Computed values

| crystal | case | method | remark | ΔE vs. F(ads) [eV] |
|---|---|---|---|---|
| F incorporated interstitially just under the mixed Al–Sc termination of Al3Sc(111) | the most weakly bound atom of an adsorbed layer of 10.3 F atoms/nm² (9 per cell), with the others left on the surface, most stable site 2.15 to 4.3 Å deep | rev-vdW-DF2 | this method missed its lab check on pure metals; reference state: metastable, as a structure with a displaced host atom lies lower | 2.15 |
| interstitial fluorine beneath the stepped Mo(321) surface | the most weakly bound atom of an adsorbed layer of 5.4 F atoms/nm² (3 per cell), with the others left on the surface, most stable site 2.15 to 4.3 Å deep | r²SCAN+rVV10 on rescaled rev-vdW-DF2 geometries | the same calculation in rev-vdW-DF2 missed its lab check on pure metals | 6.08 |